W [Pm-3n, cubic] (A15 structure, uniaxial tension along [100], all other stress components relaxed) was studied in r2SCAN (remark: past the first instability in r2SCAN), where its distance between the W-W neighbours that the load stretches most (at 30% tensile strain) equals 3.283 Å, its distance between the W-W neighbours that the load stretches most (at 32.5% tensile strain) equals 3.346 Å, its distance between the W-W neighbours that the load stretches most (at 35% tensile strain) equals 3.409 Å, its distance between the W-W neighbours that the load stretches most (at 37.5% tensile strain) equals 3.472 Å and its distance between the W-W neighbours that the load stretches most (at 40% tensile strain) equals 3.536 Å.